DFT results

Na3LiMn2O6 (C2/m, No. 12)
functional: r2SCAN+U shifted to the HSE06 gap
E_onset (direct absorption, α = 1/μm): 3.87 eV
theoretical onset–gap separation (E_onset − E_gap): 0.21 eV
E_onset (direct absorption, α = 10/μm): 3.91 eV
α_dir(589 nm): 0.00 per μm
photovoltaic efficiency limit of a 0.5 μm film from direct optical transitions: 0.1 %